monoclinic Ca4Y2Mn3Al9 (C2/m), (100) slab by DFT-r2SCAN => specific surface energy 1.1 J/m^2